FeIn2Mn (space group Fm-3m); PET-OMat-S (machine-learned potential); E_f 0.26 eV per atom
NO2SrTa (space group P4mm); LDA (remark: doubtful: it includes the strain energy of another functional's geometry); E_f -2.76 eV per atom
AlMo2Ru (space group P4mm); optB88-vdW (remark: doubtful: it includes the strain energy of another functional's geometry); E_f -0.14 eV per atom
Al3Ti2W (space group Cmmm); r2SCAN+SOC; E_f -0.32 eV per atom
Sn4Se3S (space group Cm); rVV10; E_f -0.49 eV per atom
GaInN2Ti6 (space group Fm-3m); LDA; E_f -1.18 eV per atom
Hf2TaS2Se4 (space group P3m1); HSE06+D3(BJ) (remark: doubtful: it includes the strain energy of another functional's geometry); E_f -1.38 eV per atom
Cu4GaHf (space group F-43m); PBEsol+SOC; E_f -0.14 eV per atom
Pb2SSe3 (space group R-3m); rSCAN (remark: doubtful: it includes the strain energy of another functional's geometry); E_f -0.09 eV per atom
HgPb4Se3Te2 (space group R3m); optB88-vdW (remark: doubtful: it includes the strain energy of another functional's geometry); E_f -0.40 eV per atom
NbSn2Te6 (space group C2/m); PET-MAD-S 1.6 (machine-learned potential) (remark: doubtful: it includes the strain energy of another functional's geometry); E_f -0.25 eV per atom
AgLiTe (space group F-43m); rSCAN; E_f -0.63 eV per atom
HfZrPt2Se4Te4 (space group C2/m); HSE06 (remark: doubtful: it includes the strain energy of another functional's geometry); E_f -0.71 eV per atom
Ba4PbSe4Te (space group I4/m); MS0 (remark: doubtful: it includes the strain energy of another functional's geometry); E_f -1.85 eV per atom
NbPt2V (space group P4/mmm); RPA@r2SCAN; E_f -0.65 eV per atom
Al2Br6Ra (space group R3); r2SCAN+D3(BJ); E_f -1.70 eV per atom
AgF6GeTl (space group P312); BLYP; E_f -2.11 eV per atom
Ga2LaTi2 (space group I4/mmm); r2SCAN; E_f -0.47 eV per atom
I4InRb3 (space group Cmmm); SCAN (remark: doubtful: it includes the strain energy of another functional's geometry); E_f -1.51 eV per atom
Hf3RuCN3 (space group Pm-3m); HSE06; E_f -1.16 eV per atom
Mg3O6Sn2Zn (space group Pm); HSE06 (remark: doubtful: it includes the strain energy of another functional's geometry); E_f -1.89 eV per atom
Li2MgSe4Si (space group I-4); OFR2; E_f -1.02 eV per atom
Br4Cs2I2Te (space group I4/mmm); PET-OMat-S (machine-learned potential); E_f -1.15 eV per atom
Ga3Hf2Zn (space group R-3m); vdW-DF2; E_f -0.11 eV per atom